At the rev-vdW-DF2 level, the band of the Si-H stretch of SiH bonded to three Si (3 modes per cell) beside the reacting site before the step SiHCl3(g) → SiCl3* + H* (at two bonded surface atoms (bare Si and bare Si)) on otherwise H-passivated (110) surface of Si (in-plane cell area of 1.3 nm²) (remark: not checked against measurements) shows an infrared intensity (per cell, field normal to the surface) of 30 km/mol.
According to rev-vdW-DF2 with HSE06 band edges, interstitial O in stibnite Sb2S3 [Pnma] (with the pure elements as reservoirs) (remark: a lower state may be missing; not checked against measurements) has a formation energy with Fermi level in mid gap of -1.17 eV and a most stable charge with Fermi level in mid gap of -2 e.
At the HSE06 on r²SCAN geometries level, an O atom (bonded to 4 In; 3.02 Å from the defect) at interstitial H (charge -1; as H on metal; nearest metals In at 1.9 Å, In at 2.8 Å, In at 2.8 Å, In at 3.1 Å and In at 3.5 Å) in amorphous In2O3 (remark: such values missed their lab check; a learned potential made the glass; usually not the lowest form at this charge; the sign means little, as η is near 1) shows a quadrupole coupling C_Q of ¹⁷O of 2.09 MHz.
At the r²SCAN+rVV10 level, the reaction Al-O + H2 → Al-H + H-O of one molecule with one Al-O bond in non-crystalline Al3O3N (at one 1.78 Å bond picked for a low product, with the attacked Al bonded to 4 O and 1 N, and the leaving O to 3 Al at angles of 131° and 134° to the bond, in the product) (remark: a learned potential made the glass; other bonds change too; the attacked bond doesn't fully break) shows a distance from the attacked Al to the leaving O of 1.96 Å, a distance from the attacked Al to the molecule's attacking H of 1.79 Å, a distance from the molecule's attacking H to the transferred H of 3.37 Å and a distance from the leaving O to the transferred H of 0.99 Å.
At the rev-vdW-DF2 level, the reaction SiH3Cl* → SiH3* + Cl* on Ni-terminated δ-Ni2Si(100) (axes b < a < c) precovered with 5.7 CO per nm² (1.05 nm² cell) (remark: not checked against measurements; the layer rearranges into a higher form than its reference, and a lower one may exist; it may split as it lands) shows a reaction energy (each species adsorbed separately) of 0.04 eV.
According to r²SCAN+rVV10 on r²SCAN geometries, Rh_i in amorphous GeSe2 (energetically preferred site of each cell, arithmetic mean over cells) (remark: not checked against measurements; a learned potential made the glass; the guest binds to a flaw of the glass in some cells; a charge between them is left out, as it didn't stay on the guest; inside a band) has a transition level above valence band (+3/+1) of -0.82 eV.
According to HSE06, a Ni_Sn center in cassiterite (SnO2) (charge -1, spin 3/2, about D2h symmetry, nucleus: O with 3 Sn at 2.06 to 2.07 Å, 4.65 Å from the atom with the most spin, mean of 2 alike) (remark: the ground state is unsure) has a principal ¹⁷O hyperfine value (smallest in size) of -1.35 MHz, a principal ¹⁷O hyperfine value (middle in size) of -1.45 MHz, a principal ¹⁷O hyperfine value (largest in size) of -3.05 MHz and a core-polarization part of the isotropic ¹⁷O hyperfine coupling of 0.35 MHz.
According to PBEsol, Ca5Zr4O13 [Cmc21] (remark: not checked against measurements) has a static permittivity (at 0 K) of 29.7.
According to CCSD(T)//ωB97X-D3(BJ), the gas-phase dissociative ionization e⁻ + Ni(CO)3(PH3) → Ni(CO)2(PH3) + CO⁺ + 2 e⁻ (remark: not checked against measurements; some of this molecule's thresholds have a large triples correction) has a thermochemical threshold energy at 0 K of 15.35 eV.
According to rev-vdW-DF2, NH2 adsorbed on Rh(111) precovered with 11.9 F per nm² (1.01 nm² cell) (remark: the layer rearranges into a higher form than its reference, and a lower one may exist) has a net Bader charge on the adsorbate of 0.07 e, a work function change on adsorption of -0.57 eV and a highest harmonic wavenumber of the adsorbate of 3161 cm-1.
At the r²SCAN+rVV10 level, one N2 molecule in non-crystalline GeO2 (guest stationary in the most stable position of one cell, its centre 2.77 Å from the nearest atom of the empty glass, nearest guest–host pair N–O at 2.85 Å) (remark: a learned potential made the glass) shows a Bader charge of the molecule of 0.00 e, a bond length in the molecule of 1.112 Å, a largest displacement of an atom of the glass of 0.41 Å and a strain energy of the glass of 0.04 eV.
According to r²SCAN, an O atom (bonded to 4 Zn; 2.93 Å from the defect) at an O vacancy (charge +2; the missing O was bonded to 4 Zn; nearest metals Zn at 2.1 Å, Zn at 2.6 Å, Zn at 2.7 Å, Zn at 2.8 Å and Zn at 3.4 Å) in amorphous Ga-Zn oxide (Ga:Zn = 1:5) (remark: not checked against measurements; a learned potential made the glass; without the cell's charged background, about 0.2 eV higher per unit of positive charge; with the core hole its sign may differ) has an initial-state O 1s binding-energy shift (relative to its element's mean in the defect-free film) of 0.47 eV and an initial-state O 1s binding-energy shift (relative to the same atom without the defect) of 0.42 eV.
At the r²SCAN+rVV10 level, the reaction O-H* + O-NbCl4* → (O)2NbCl3* + HCl (later ligand exchange; following O-H* + NbCl5 → O-NbCl4* + HCl; the grafted Nb is bonded to one O and one OH of the surface) on OH-covered a-SiO2 with 4.1 OH nm⁻² (A = 1.45 nm² per surface cell) (remark: this method missed its lab check on barriers; a higher saddle may lie on the way; one patch of a glass that a learned potential made) shows an activation barrier of 0.58 eV, a reverse barrier (from the adsorbed products) of 0.13 eV and an overall barrier (largest rise from any state to a later one, desorption included) of 0.89 eV.
At the HSE06 level, a Sr_Al center in ordered Ga0.5Al0.5Sb [P-4m2] (chemically ordered alloy, elemental reservoirs (Δμ_i = 0 for all species)) (remark: not checked against measurements) shows a formation energy with Fermi level in mid gap of 0.92 eV, a most stable charge with Fermi level in mid gap of -1 e, a formation energy with Fermi level at valence band top (charge 0) of 1.26 eV and a formation energy with Fermi level at valence band top (charge -1) of 1.47 eV.
At the PBE0-D3(BJ)/SMD//B3LYP-D4 level, solution-phase oxidation of the Ge-Ge linkage of GeH(GeH3)(OH)-GeH3 (a molecular cluster representing germanium) by H2O2 together with F⁻ in water (+3 explicit H2O, [preassociated etchant] = 1 M, one-step oxidation) (remark: this method missed its lab check) shows a Gibbs energy of the reactant complex relative to the separated reactants (25 °C) of 14.8 kJ/mol, a Gibbs energy of the transition state relative to the separated reactants (2 Ge-O bonds form, Ge-Ge breaks, O-O breaks and 3 H transfers, 25 °C) of 131.3 kJ/mol and a Gibbs energy of the product complex relative to the separated reactants (25 °C) of -336.5 kJ/mol.
At the PBE0-D3(BJ)//ωB97X-D3(BJ) level, the gas-phase abstraction Nb(CH3)3Cl2 + O → Nb(CH2)(CH3)2Cl2 + OH (remark: the same calculation in ωB97M-V missed its lab check on transition metals' reaction enthalpies; a species has a lower, rearranged form) shows a reaction enthalpy at 298 K of -31.8 kJ/mol.
At the r²SCAN+rVV10//rev-vdW-DF2 level, the reaction AlH(N(CH3)3)* → AlH* + N(CH3)3* on Al/Cu-terminated η2-CuAl(001) (axes b < c < a) (remark: this method puts whole depositions too far uphill) shows a reaction energy (each species adsorbed separately) of -0.07 eV.
According to r²SCAN with half a core hole, an O atom (neighbours Ga at 1.82 Å (which has 4 O), Zn at 1.99 Å (4 O), In at 2.10 Å (5 O); 2.57 Å from the defect) at an O vacancy (charge +2; the missing O was bonded to 2 In and 1 Ga; nearest metals In at 1.4 Å, In at 2.5 Å, Zn at 2.9 Å, Ga at 3.0 Å and Zn at 3.3 Å) in amorphous In-Ga-Zn oxide (In:Ga:Zn = 5:1:3) (1 eV broadening, energy scale calibrated to ZnO's measured peak) (remark: not checked against measurements; a learned potential made the glass; includes a lasting rearrangement of the glass) has a peak cross-section of the O K-edge absorption (1st of 4 peaks) of 0.97 Mb, a peak cross-section of the O K-edge absorption (2nd of 4 peaks) of 1.05 Mb, a peak cross-section of the O K-edge absorption (3rd of 4 peaks) of 0.74 Mb and a peak cross-section of the O K-edge absorption (4th of 4 peaks) of 0.53 Mb.
At the r²SCAN+rVV10 on rev-vdW-DF2 geometries level, an ordered monolayer of the phosphonic acid C18H39O3P (R-PO(OH)2 → RPO3H* + ½ H2, R = octadecyl) on clean Ru(0001) (grafting density 4.54 molecules/nm², 2 per simulation cell) (remark: this kind of calculation missed its lab check; such changes were mostly too negative) shows a change in work function on coating of -2.66 eV.
According to HSE06 on r²SCAN geometries, substitutional Fe on the Si site at the C core of the Lomer edge dislocation in SiC [F-43m] (Burgers vector 1/2⟨110⟩, line along ⟨110⟩, glide plane (001), core structure: 5/7 ring, one defect per 12.3 Å of line) (remark: not checked against measurements; the crystal between the cell's cores is strongly sheared) has a most stable charge state (at the core, Fermi level at mid-gap) of -1 e, a most stable charge state (in the bulk, Fermi level at mid-gap) of -1 e, a transition level above the bulk valence band (+1/-1, at the core) of 0.67 eV, a transition level above the bulk valence band (+2/+1, in the bulk) of 0.12 eV, a transition level above the bulk valence band (+1/0, in the bulk) of 0.57 eV and a transition level above the bulk valence band (0/-1, in the bulk) of 0.97 eV.
At the RPBE//r²SCAN+rVV10 level, the removal of one surface atom as GeF2(g) on F-exchanged Ge(100)-(2×1):Cl (one Cl per dimer atom) with 1.6 Cl per nm² converted to F (surface area of 1.28 nm² per cell) (remark: not checked against measurements; an upper bound) shows a removal energy (at the easiest site found, with any ligands taken from the surface) of 1.31 eV.
At the harmonic transition-state theory on rev-vdW-DF2 level, the reaction Mo(C6H6)2* + O* → Mo(cyclo[CCHCHCHCHCH])(C6H6)* + OH* on Mo(110) (remark: this method missed its lab check on barriers; an adsorbate's ring lies on the surface, and has nearly left its metal) shows a log10 of the backward rate constant in s⁻¹ (300 °C, per site at unit coverages) of -19.8.
According to PBEsol on rescaled r²SCAN geometries, Br bound to the Mo vacancy in Mo3Si [Pm-3n] (remark: not checked against measurements; the small cell strains the interstitial, raising its energy) has a log10 of the vacancies per host atom needed to trap half of the Br (100 °C) of -101.0, a log10 of the vacancies per host atom needed to trap half of the Br (400 °C) of -56.3 and a log10 of the vacancies per host atom needed to trap half of the Br (800 °C) of -35.7.
At the r²SCAN level, a Zn atom (bonded to 4 O; to 5 O without the defect; 2.85 Å from the defect) at an O vacancy with one H 3.3 Å away (charge -1; as H on metal; the missing O was bonded to 2 In and 2 Zn; the metals nearest to the vacant site are In at 1.6 Å, Zn at 1.8 Å, Zn at 2.0 Å, Zn at 2.3 Å and Zn at 3.6 Å) in a-InGaZnO (In:Ga:Zn = 5:1:6) (remark: not checked against measurements; a learned potential made the glass; it may ionize in a larger cell; metals trap two of the electrons, and in HSE06 such forms are almost never as stable as charge +1; without the cell's charged background, about 0.2 eV higher per unit of positive charge; with the core hole its sign may differ) shows an initial-state Zn 1s binding-energy shift (relative to its element's mean in the defect-free film) of -0.61 eV and an initial-state Zn 1s binding-energy shift (relative to the same atom without the defect) of 0.07 eV.
According to HSE06-D3(BJ)//r²SCAN+rVV10, the reaction WF5* → WF4* + F* (further dissociation; following WF6 → WF5* + F*; the grafted W is bonded to three N of the surface) on bare β-phase Si3N4 (0001) surface (A = 1.50 nm² per surface cell) (remark: not checked against measurements; the starting surface has a lower form) has an activation barrier of 0.75 eV and a reverse barrier of 2.82 eV.
At the HSE06-D3(BJ)//r²SCAN+rVV10 level, a neutral In atom on Si's site in H-terminated Si(001)-(2×1) (in-plane supercell area of 2.36 nm²) (remark: its electronic state is in doubt; its k-points omit Γ, so the gap may be too wide) shows a calculated gap of the thin slab with its surface states (with In in the top atomic layer) of 0.47 eV, a highest occupied level of the slab (with In in the top atomic layer, relative to vacuum) of -5.34 eV, a lowest unoccupied level of the slab (with In in the top atomic layer, relative to vacuum) of -4.87 eV, a calculated gap of the thin slab with its surface states (with In in the second atomic layer) of 0.51 eV, a highest occupied level of the slab (with In in the second atomic layer, relative to vacuum) of -5.30 eV and a lowest unoccupied level of the slab (with In in the second atomic layer, relative to vacuum) of -4.80 eV.
According to r²SCAN+rVV10, one N2 molecule in a-SiOₓ (x = 1.5, Si44O66 model) (at one cell's bottleneck, in a ring of 6 Si and 6 O atoms, centred 2.18 Å from the nearest atom of the undisturbed glass, closest contact N to O 2.58 Å) (remark: not checked against measurements; the glass is a bond-switching model) has a barrier to permeation (highest point of the easiest path through the glass, relative to the free gas) of 0.93 eV, a barrier to diffusion (highest point of the easiest path through the glass, relative to the lowest site) of 1.19 eV and a zero-point correction to the barrier to permeation of 0.06 eV.
At the PBE0-D3(BJ)//ωB97X-D3(BJ) level, the gas-phase dissociative electron attachment e⁻ + TiPh(OMe)3 → Ti(OMe)3 + Ph⁻ (remark: not checked against measurements) shows a thermochemical threshold energy at 0 K of 1.85 eV.
According to harmonic transition-state theory on rev-vdW-DF2, the reaction CO* → C* + O* on Si-terminated NbSi2(10-12) precovered with 11.7 O per nm² (in-plane cell area 1.53 nm²) (remark: this method missed its lab check on clean surfaces' barriers; the surface itself rearranges; the layer has a lower arrangement that the search missed; may include a further rebuilding of the surface) has a log10 of the backward rate constant in s⁻¹ (300 °C, per site at unit coverages) of 3.0.
At the HSE06 (relaxed in HSE06) + transition-state theory with r²SCAN prefactors level, oxygen vacancy (V_O) in amorphous indium gallium zinc oxide with In:Ga:Zn = 3:2:1 (174-atom cell, configuration 1) (remark: a learned potential made the glass; not checked against measurements) shows a log10 of the defect's diffusivity in cm²/s (charge +2, at 100 °C) of -20.1.
At the PBEsol at r²SCAN's lattice level, B on Al's site next to Zr on Al's site in wurtzite AlN [P63mc] (charge +1, C1 symmetry, local vibrational mode: the 2nd highest of 3 found about its light atoms, mostly of atoms other than the defect's B, in a phonon gap) (remark: its lab check passed, but had no case like this; the structure may be metastable in r2SCAN; the defect has a further local mode, which wasn't calculated) shows a harmonic wavenumber of 595 cm-1.
According to r²SCAN+rVV10, the removal of one surface atom as Ag(g) on initially bare Ag(111), after adsorbing 3.5 F per nm² (0.86 nm² cell) (remark: not checked against measurements; an upper bound) has a removal energy (at the easiest site found, with any ligands taken from the surface) of 3.67 eV.